{"formula": "ErPt2 on Si(001)", "xc": "r²SCAN with HSE06 band edges", "remark": "this method failed its lab check; 4f levels left out", "electron barrier [eV]": 0.62, "hole barrier [eV]": 0.50}
{"formula": "P4/nmm Ta2Se(001) on Pm-3m BaSnO3(100)", "xc": "r²SCAN+rVV10 with HSE06 band edges", "remark": "this method failed a lab check: a barrier's change between two metals on one substrate", "electron barrier [eV]": 0.53, "hole barrier [eV]": 2.05}
{"formula": "Nb3B4(001) on AlInN2(010) [wurtzite (10-10)]", "xc": "r²SCAN+rVV10 with HSE06 band edges", "remark": "this method failed a lab check: a barrier's change between two metals on one substrate", "electron barrier [eV]": 0.59, "hole barrier [eV]": 1.92}
{"formula": "Sb2Te3 monolayer in contact with Ru(10-11)", "xc": "r²SCAN+rVV10 with HSE06 band edges", "remark": "the sheet didn't stay whole; this method failed a lab check: a barrier's change between two contacts, against spectra", "electron barrier [eV]": 0.049, "hole barrier [eV]": 0.685}
{"formula": "YbIn(110) on Cs2PtC2(10-10)", "xc": "r²SCAN+rVV10 with HSE06 band edges", "remark": "this method failed a lab check: a barrier's change between two metals on one substrate", "electron barrier [eV]": 0.64, "hole barrier [eV]": 0.88}
{"formula": "AlN(0001) with an ErSb overlayer", "xc": "r²SCAN with HSE06 band edges", "remark": "this method failed its lab check; 4f levels left out", "electron barrier [eV]": 2.45, "hole barrier [eV]": 3.16}
{"formula": "Mo(110) on Al2SiO5(101) (andalusite structure)", "xc": "r²SCAN+rVV10 with HSE06 band edges", "electron barrier [eV]": 2.48}
{"formula": "Pd(100) on Ag3AsS3(11-20)", "xc": "r²SCAN+rVV10 with HSE06 band edges", "remark": "this method failed a lab check: a barrier's change between two metals on one substrate", "electron barrier [eV]": 1.43, "hole barrier [eV]": 0.35}
{"formula": "film of TiAl(101) on LaAlO3(11−20)", "xc": "r²SCAN+rVV10 with HSE06 band edges", "electron barrier [eV]": 1.02}
{"formula": "AlGaSb2(110) with a PdGa5 overlayer", "xc": "r²SCAN with HSE06 band edges", "remark": "this method failed its lab check", "electron barrier [eV]": 0.46, "hole barrier [eV]": 0.39}
{"formula": "SrMg(111) on La2O2S(0001)", "xc": "r²SCAN+rVV10 with HSE06 band edges", "remark": "this method failed a lab check: a barrier's change between two metals on one substrate", "electron barrier [eV]": 0.54, "hole barrier [eV]": 3.54}
{"formula": "PdZn on ZnO(10-10)", "xc": "r²SCAN with HSE06 band edges", "remark": "this method failed its lab check", "electron barrier [eV]": 0.24, "hole barrier [eV]": 2.26}
{"formula": "TiS3 monolayer in contact with Mo(111)", "xc": "r²SCAN+rVV10 with HSE06 band edges", "remark": "the sheet didn't stay whole; this method failed a lab check: a barrier's change between two contacts, against spectra", "electron barrier [eV]": 0.06, "hole barrier [eV]": 1.055}
{"formula": "Si(100) with a TiSi2 overlayer, with interfacial Bi", "xc": "r²SCAN with HSE06 band edges", "remark": "this method failed its lab check", "electron barrier [eV]": 0.36, "hole barrier [eV]": 0.76}
{"formula": "Cu(110) on Zr2N2S(10-10)", "xc": "r²SCAN+rVV10 with HSE06 band edges", "remark": "this method failed a lab check: a barrier's change between two metals on one substrate", "electron barrier [eV]": 0.13, "hole barrier [eV]": 1.30}
{"formula": "Ti2AlN(0001) on Sb2S3(101)", "xc": "r²SCAN+rVV10 with HSE06 band edges", "remark": "this method failed a lab check: a barrier's change between two metals on one substrate", "electron barrier [eV]": 1.08, "hole barrier [eV]": 0.70}
{"formula": "β-Ga2O3(100) with a PdCu overlayer", "xc": "r²SCAN with HSE06 band edges", "remark": "this method failed its lab check", "electron barrier [eV]": 0.53, "hole barrier [eV]": 3.66}
{"formula": "diamond(110) with a Rh2Si overlayer", "xc": "r²SCAN with HSE06 band edges", "remark": "this method failed its lab check", "electron barrier [eV]": 4.16, "hole barrier [eV]": 1.14}
{"formula": "WSe2 monolayer with an a-ScO0.91N0.39 overlayer", "xc": "r²SCAN with hybrid band edges", "remark": "a learned potential made the glass; this method failed its lab check", "electron barrier [eV]": 1.882, "hole barrier [eV]": 0.324}
{"formula": "Y2C on AlGaN2(10-10)", "xc": "r²SCAN with HSE06 band edges", "remark": "this method failed its lab check", "electron barrier [eV]": 2.90, "hole barrier [eV]": 1.28}
{"formula": "4H-SiC(000-1) with a HfW2 overlayer", "xc": "r²SCAN with HSE06 band edges", "remark": "this method failed its lab check", "electron barrier [eV]": 1.51, "hole barrier [eV]": 1.63}
{"formula": "film of Pt3Sn(111) on zinc blende-type BN(110)", "xc": "r²SCAN+rVV10 with HSE06 band edges", "electron barrier [eV]": 2.80}
{"formula": "TiAl3(101) on rhombohedral GeTe(11-20)", "xc": "r²SCAN+rVV10 with HSE06 band edges", "remark": "this method failed a lab check: a barrier's change between two metals on one substrate", "electron barrier [eV]": 0.41}
{"formula": "ZnO(0001) with a NbZn3 overlayer", "xc": "r²SCAN with HSE06 band edges", "remark": "this method failed its lab check", "electron barrier [eV]": -0.08, "hole barrier [eV]": 2.58}
{"formula": "Cu on AlN(000-1)", "xc": "r²SCAN with HSE06 band edges", "remark": "this method failed its lab check", "electron barrier [eV]": 3.56, "hole barrier [eV]": 2.05}
{"formula": "CrB4(101) on PrScO3(101)", "xc": "r²SCAN+rVV10 with HSE06 band edges", "remark": "this method failed a lab check: a barrier's change between two metals on one substrate; 4f levels left out", "electron barrier [eV]": 2.58, "hole barrier [eV]": 3.48}
{"formula": "InAlAs2(001) with a LaC2 overlayer", "xc": "r²SCAN with HSE06 band edges", "remark": "this method failed its lab check", "electron barrier [eV]": -0.19, "hole barrier [eV]": 1.55}
{"formula": "β-Ga2O3(100) with an AuCu overlayer", "xc": "r²SCAN with HSE06 band edges", "remark": "this method failed its lab check", "electron barrier [eV]": 0.83, "hole barrier [eV]": 3.36}
{"formula": "BAs(110) with a NbGe2 overlayer", "xc": "r²SCAN with HSE06 band edges", "remark": "this method failed a lab check: a barrier's change between two contacts on one III–V crystal; this method failed a lab check: a barrier's change between two nitrides or other such compounds on Si or Ge", "electron barrier [eV]": 1.12, "hole barrier [eV]": 0.65}
{"formula": "film of Au(111) on Ta2O5(110)", "observed": "Au on Ta2O5: Schottky barrier for electrons = 1.6 eV (film, 298 K, gas-anodized oxide, Schottky emission)", "xc": "r²SCAN+rVV10 with HSE06 band edges", "electron barrier [eV]": 2.65}
{"formula": "BeTe(110) with a Pd2As overlayer", "xc": "r²SCAN with HSE06 band edges", "remark": "this method failed its lab check", "electron barrier [eV]": 1.75, "hole barrier [eV]": 0.66}
{"formula": "AlSb(110) with a Tl overlayer", "xc": "r²SCAN with HSE06 band edges", "remark": "this method failed a lab check: a barrier's change between two contacts on one III–V crystal; this method failed a lab check: a barrier's change between two nitrides or other such compounds on Si or Ge", "electron barrier [eV]": 1.17, "hole barrier [eV]": 0.41}